{"compound": "GaN (gallium mononitride)", "system": "complex of a Ca substitutional on Ga and an interstitial Li atom, charge +1, spin 1/2, about Cs symmetry, nucleus: Ca with 5 N at 2.17 to 2.88 Å and 1 Li at 2.47 Å, part of the defect, 2.17 Å from the atom with the most spin", "method": "DD-PBE0 on HSE06 geometries", "quadrupole coupling eQVzz/h of ⁴³Ca [MHz]": 1.11, "net spin on the atom (in its Voronoi cell) [electrons]": 0.044}
{"compound": "a-In-Zn-O (cation ratio In:Zn = 5:1)", "system": "O atom (bonded to 2 In and 2 Zn; 3.28 Å from the defect) at an O vacancy holding one H (charge +1; as H on metal; the missing O was bonded to 3 In; nearest metals In at 1.9 Å, In at 2.0 Å, In at 2.1 Å, Zn at 3.5 Å and In at 3.5 Å)", "method": "r2SCAN", "remark": "not checked against measurements; a learned potential made the glass; without the cell's charged background, about 0.2 eV higher per unit of positive charge; with the core hole its sign may differ", "initial-state O 1s binding-energy shift (relative to its element's mean in the defect-free film) [eV]": 0.14, "initial-state O 1s binding-energy shift (relative to the same atom without the defect) [eV]": 0.04}
{"compound": "alpha-aluminum(III) oxide", "system": "Ge substitutional on Al, spin-polarized, total moment 1 μB at charge state -2 and 0 μB at charge state -3", "method": "r2SCAN", "remark": "one charge is never the lowest (negative U); such energies were too low in their lab check", "vertical photoionization energy (electron release from charge -3) [eV]": 1.70, "vertical emission energy if radiative (hole capture at charge -3) [eV]": 5.45}
{"compound": "cubic SrTiO3 (Pm-3m) with La/(La+Sr) = 12.5% (2.1×10²¹ cm⁻³)", "system": "periodically doped with neutral impurities, r2SCAN cell parameters from before doping, excluding SOC", "method": "HSE06 on r2SCAN geometries", "remark": "not checked against measurements", "calculated band gap of the undoped host [eV]": 3.307}
{"compound": "α-cristobalite SiO2(101) with 4.9 single silanols per nm²", "system": "reaction O-AlMe(OiPr)* + H2O → O-AlMe(OH)* + iPrOH (co-reactant's ligand exchange; following O-H* + AlMe2(OiPr) → O-AlMe(OiPr)* + CH4; the grafted Al is bonded to one O and one OH of the surface), 1.63 nm² cell", "method": "transition-state theory on r2SCAN+rVV10", "remark": "this method missed its lab check on barriers; the products lie above the transition state", "log10 of the rate constant of crossing the barrier in s⁻¹ (from the adsorbed state, 100 °C)": 9.9, "log10 of the rate constant of crossing the barrier in s⁻¹ (from the adsorbed state, 200 °C)": 10.3, "log10 of the rate constant of crossing the barrier in s⁻¹ (from the adsorbed state, 300 °C)": 10.5, "log10 of the rate constant of crossing the barrier in s⁻¹ (from the adsorbed state, 400 °C)": 10.7}
{"compound": "gas-phase dissociation GeF(hmds) → GeF + hmds", "system": "hmds: bis(trimethylsilyl)amido", "method": "PBE0-D3(BJ)//ωB97X-D3(BJ)", "remark": "not checked against measurements", "bond dissociation energy at 0 K [eV]": 3.95}
{"compound": "Si (elemental silicon)", "system": "complex of substitutional Bi and substitutional N, lowest formation energy configuration for each q", "method": "HSE06", "change in formation energy at a hydrostatic volume change of -1.5% (charge 0) [meV]": -86, "change in formation energy at a hydrostatic volume change of +1.5% (charge 0) [meV]": 79, "change in formation energy at -2% biaxial strain in the (001) plane in the most favourable orientation (charge 0) [meV]": -181, "change in formation energy at +2% biaxial strain in the (001) plane in the most favourable orientation (charge 0) [meV]": 103, "change in formation energy at -1% strain under uniaxial stress along [110] in the most favourable orientation (charge 0) [meV]": -110, "change in formation energy at +1% strain under uniaxial stress along [110] in the most favourable orientation (charge 0) [meV]": -48}
{"compound": "MgO (magnesium monoxide)", "system": "complex of an Al substitutional on Mg and a B substitutional on Mg, charge +1, spin 1/2, about Cs symmetry, nucleus: Al with 6 O at 1.91 to 2.07 Å, part of the defect, 3.5 Å from the atom with the most spin", "method": "HSE06", "remark": "the isotropic part lacks core polarization", "isotropic ²⁷Al hyperfine coupling a [MHz]": -1.02, "axial ²⁷Al hyperfine coupling b (A∥ = a + 2b) [MHz]": 0.52}
{"compound": "RhSi (rhodium monosilicide)", "space_group": "Pnma, orthorhombic", "system": "vacancy-mediated Ni diffusion, Rh-site species + V_Rh pair, cell setting with b < a < c", "method": "r2SCAN", "remark": "not checked against measurements; activation energies built on it missed their lab check", "migration barrier (along [010]) [eV]": 2.78, "upper bound on the migration barrier (within the (001) plane) [eV]": 3.22, "upper bound on the migration barrier (in all three dimensions) [eV]": 3.35, "top of the highest hop in which the guest moves (above the lowest guest-vacancy pair) [eV]": 2.78}
{"compound": "shorted capacitor of wurtzite Al0.67Sc0.33N (0001) on Al(111) and under Ru(0001)", "system": "8 cation planes thick, ordered alloy with zigzag chains of the rarer cation, fcc Al and hcp Ru strained to fit the film, abrupt single-domain model, polarized away from the top interface, at the interface that the polarization points toward", "method": "r2SCAN+rVV10", "remark": "not checked against measurements", "distance from the film's outermost cations to the electrode's first plane [Å]": 2.70, "buckling of the electrode's first plane [Å]": 0.03, "Bader charge of the nearer half of the electrode [e/nm²]": -2.93, "mean Bader charge of the film's outermost N [e]": -2.24, "greatest height of the film's N beyond its outermost cations [Å]": -0.51}
{"compound": "gas-phase conversion of Ta(OH)3Br2 to Ta(OH)4Br via protonolysis by H2O with release of HBr", "method": "ωB97X-D3(BJ)", "Ta-Br distance (reacting bond in the first reactant) [Å]": 2.45, "Ta-Br Mayer bond order (reacting bond in the first reactant)": 1.09, "Hirshfeld charge on the Ta in the first reactant [e]": 0.73, "H-O distance (reacting bond in the second reactant) [Å]": 0.96, "H-O Mayer bond order (reacting bond in the second reactant)": 1.00}
{"compound": "reaction IrF* → Ir* + F* on Al/Ir-terminated IrAl(110) precovered with 15.6 Al per nm²", "system": "slab area 1.02 × 10⁻¹⁴ cm² per cell", "method": "harmonic transition-state theory on rev-vdW-DF2", "remark": "this method missed its lab check on clean surfaces' barriers; the surface itself rearranges; no saddle, as the path falls straight to the products", "log10 of the backward rate constant in s⁻¹ (300 °C, per site at unit coverages)": 3.9}
{"compound": "gas-phase dissociative electron attachment e⁻ + Y(OH)(OEt)2 → Y(OEt)2 + OH⁻", "method": "PBE0-D3(BJ)//ωB97X-D3(BJ)", "remark": "not checked against measurements", "thermochemical threshold energy at 0 K [eV]": 3.46}
{"compound": "amorphous multicomponent oxide with In, Ga and Zn cations in a mole ratio of 1:3:6", "system": "O atom (neighbours Zn at 1.93 Å (which has 4 O), Zn at 1.96 Å (4 O), Zn at 1.99 Å (4 O), Zn at 2.04 Å (4 O)), defect-free quenched configuration #6, spectral broadening 1 eV, measured ZnO peak used as the energy calibration standard", "method": "r2SCAN with half a core hole", "remark": "not checked against measurements; a learned potential made the glass", "peak cross-section of the O K-edge absorption (1st of 3 peaks) [Mb]": 1.36, "peak cross-section of the O K-edge absorption (2nd of 3 peaks) [Mb]": 0.67, "peak cross-section of the O K-edge absorption (3rd of 3 peaks) [Mb]": 0.62}
{"compound": "β-Si3N4(0001) with 6.0 NH2 and 6.0 NH per nm²", "system": "band of the Si-N stretch of NH2 bonded to Hf and Si (one mode per cell) at the reacting site after the step N-H* + Hf(NMe2)4 → N-Hf(NMe2)3* + HNMe2, 1.5 nm² cell", "method": "rev-vdW-DF2", "remark": "not checked against measurements; the product may have lower forms", "infrared intensity (per cell, field normal to the surface) [km/mol]": 40}
{"compound": "TiSi2 (titanium disilicide)", "space_group": "Fddd, orthorhombic", "system": "vacancy-mediated Y diffusion, substitutional on the Ti site, paired with V_Ti, lattice parameters a < b < c", "method": "optB86b-vdW on r2SCAN geometries", "remark": "the same calculation in r2SCAN missed its lab check; an upper bound", "activation energy of diffusion at a fixed vacancy concentration [eV]": 3.43}